Simulation summary

With r2SCAN meta-GGA, we obtain for BaAg in #63 a nearest-neighbour Ag–Ag distance of 2.97 Å and a first-neighbor distance r(Ba–Ag) of 3.46 Å.
With r2SCAN meta-GGA, we obtain for HfNbB$_4$ in #71 a nearest-neighbour B–B distance of 1.79 Å, a first-neighbor distance r(Hf–B) of 2.47 Å and a first-neighbor distance r(Nb–B) of 2.48 Å.